Simulation summary

## HfMn2O3 (P-62c, no. 190)
DFT-LDA results
remark: doubtful: it includes the strain energy of another functional's geometry
mixing energy relative to HfO and MnO in the P-62m structure: -275.2 meV atom⁻¹